Calculated properties

According to DFT (r2SCAN), MnFeNi4Ga2 [P4/mmm] (remark: without LO-TO splitting) has a highest phonon wavenumber at q = 0 (without LO–TO splitting) of 283 cm⁻¹.

At the PET-OMat-S (machine-learned potential) level, Mg2Zn4SeTe5 [P3m1] (remark: without LO-TO splitting) shows a highest phonon wavenumber at q = 0 (without LO–TO splitting) of 287 cm⁻¹.

According to MACE-MPA-0 (machine-learned potential), Re3PtS4Te4 [R3m] (remark: without LO-TO splitting) has a highest phonon wavenumber at q = 0 (without LO–TO splitting) of 397 cm⁻¹.

According to DFT (r2SCAN), Ta4V5 [P-3m1] (remark: without LO-TO splitting) has a highest phonon wavenumber at q = 0 (without LO–TO splitting) of 229 cm⁻¹.